1. rhombohedral CoPt2Al4 [R-3m], +2.4% biaxial strain in the (0001) plane, other dimensions held: HSE calculated band gap 0.00 eV